When a sheet of TiSSe is calculated with DFT-LDA (remark: doubtful: it includes the strain energy of another functional's geometry), the energy of formation is -1.24 eV/atom.